DFT results

1. HfF$_{4}$(-111) facet, reaction Hf* + 4 F* + 3 H2(g) → Hf vacancy + HfH3F(g) + 3 HF(g) at a top Hf atom (originally bonded to 6 F), periodic surface cell, 1.78 nm² in area: RPBE//r²SCAN+rVV10 (remark: r2SCAN+rVV10 missed its lab check on which materials etch) overall ΔE per removed atom 7.64 eV
2. amorphous HfOF2, reaction Hf* + 4 F* + 2 CO(g) → Hf vacancy + HfF4(CO)2(g) at a top Hf atom (originally bonded to 6 F), 1.39 nm² cell: r²SCAN+rVV10 (remark: not checked against measurements; one site of one small amorphous model) overall ΔE per removed atom 2.29 eV
3. (-111) surface of β-ZrF$_{4}$, reaction Zr* + 4 F* + 4 SiI4(g) → Zr vacancy + ZrI4(g) + 4 SiFI3(g) at a top Zr atom (originally bonded to 6 F), periodic surface cell, 1.80 nm² in area: r²SCAN+rVV10 (remark: this method missed its lab check on which materials etch) overall ΔE per removed atom 1.60 eV
4. bulk solid LaCl$_{3}$ [P63/m], etch reaction LaCl3(s) + Htfac(g) → LaCl2(tfac)(g) + HCl(g) (tfac = trifluoroacetylacetonate): ωB97M-V//r²SCAN+rVV10 (remark: only r2SCAN+rVV10 has a lab check's verdict) overall ΔE per removed atom 3.12 eV
5. SnF$_{4}$(001) facet, reaction Sn* + 4 F* + 4 CH3OH(g) → Sn vacancy + Sn(OCH3)4(g) + 4 HF(g) at a top Sn atom (originally bonded to 6 F), periodic surface cell, 1.65 nm² in area: HSE06-D3(BJ)//r²SCAN+rVV10 (remark: r2SCAN+rVV10 missed its lab check on which materials etch) overall ΔE per removed atom 5.17 eV
6. fluorinated monoclinic ZrO$_{2}$(-111) surface at a F coverage of 18.0 nm⁻², reaction Zr* + 4 F* + DME(g) → Zr vacancy + ZrF4(DME)(g) (DME = 1,2-dimethoxyethane) at a top Zr atom (originally bonded to 6 F; already out on the surface, 6.4 Å from its lattice site), 1.33 nm² cell of a rebuilt version of the surface: RPBE//r²SCAN+rVV10 (remark: not checked against measurements; the surface has many rebuilt forms, and lower ones may exist; the surface is metastable, as it has a lower form) overall ΔE per removed atom 0.45 eV
7. CaF$_{2}$(111) facet, reaction Ca* + 2 F* + HNMe2(g) → Ca vacancy + CaF(NMe2)(g) + HF(g) at a top Ca atom (originally bonded to 7 F), periodic surface cell, 1.52 nm² in area: ωB97M-V//r²SCAN+rVV10 (remark: r2SCAN+rVV10 missed its lab check on which materials etch) overall ΔE per removed atom 8.34 eV
8. fluorinated rutile SnO2(110), with 9.3 F per nm², reaction Sn* + 4 F* + HBr(g) → Sn vacancy + SnF3Br(g) + HF(g) at a top Sn atom (originally bonded to 5 O and 1 F), 1.29 nm² cell: HSE06-D3(BJ)//r²SCAN+rVV10 (remark: r2SCAN+rVV10 missed its lab check on which materials etch; sensitive to the slab's thickness) overall ΔE per removed atom 5.03 eV
9. fluorinated bixbyite Y2O3(111), with 3.1 F per nm², reaction Y* + 3 F* + 2 H2(g) → Y vacancy + YH2F(g) + 2 HF(g) at a top Y atom (originally bonded to 3 O and 3 F), 1.94 nm² cell: ωB97M-V//r²SCAN+rVV10 (remark: r2SCAN+rVV10 missed its lab check on which materials etch) overall ΔE per removed atom 13.67 eV
10. six-coordinated surface site of GaF$_{3}$(01-12), reaction Ga* + 3 F* + 3 Si(CH3)3(OCH3)(g) → Ga vacancy + Ga(OCH3)3(g) + 3 SiF(CH3)3(g) at a top Ga atom (originally bonded to 6 F), periodic surface cell, 2.01 nm² in area: rev-vdW-DF2//r²SCAN+rVV10 (remark: r2SCAN+rVV10 missed its lab check on which materials etch) overall ΔE per removed atom 2.85 eV
11. bulk solid ScF$_{3}$ [Pm-3m], etch reaction ScF3(s) + 2 PEt3(g) → ScF3(PEt3)2(g): HSE06-D3(BJ)//r²SCAN+rVV10 (remark: only r2SCAN+rVV10 has a lab check's verdict) overall ΔE per removed atom 1.28 eV
12. CrF$_{3}$(01-12) at its fivefold site, reaction Cr* + 3 F* + 2 CH4(g) → Cr vacancy + CrF(CH3)2(g) + 2 HF(g) at a top Cr atom (originally bonded to 5 F), periodic surface cell, 1.27 nm² in area: r²SCAN+rVV10 (remark: this method missed its lab check on which materials etch; includes a rearrangement of the surface) overall ΔE per removed atom 9.40 eV
13. bulk solid Al$_{2}$O$_{3}$ [R-3c], etch reaction 1/2 Al2O3(s) + 3 HCl(g) + NMe3(g) → AlCl3(NMe3)(g) + 1.5 H2O(g): RPBE//r²SCAN+rVV10 (remark: only r2SCAN+rVV10 has a lab check's verdict) overall ΔE per removed atom -0.83 eV
14. W(110) + adatom, reaction W* + CO(g) → W(CO)(g) at the added W atom (originally bonded to 4 W), periodic surface cell, 1.77 nm² in area: rev-vdW-DF2//r²SCAN+rVV10 (remark: not checked against measurements) overall ΔE per removed atom 6.11 eV
15. bulk solid MnCl$_{2}$ [R-3m], etch reaction MnCl2(s) + PF3(g) → MnCl2(PF3)(g): HSE06-D3(BJ)//r²SCAN+rVV10 (remark: only r2SCAN+rVV10 has a lab check's verdict) overall ΔE per removed atom 2.10 eV
16. bulk solid InF$_{3}$ [R-3c], etch reaction InF3(s) + CF3COOH(g) → InF2(CF3COO)(g) + HF(g): ωB97M-V//r²SCAN+rVV10 (remark: only r2SCAN+rVV10 has a lab check's verdict) overall ΔE per removed atom 2.99 eV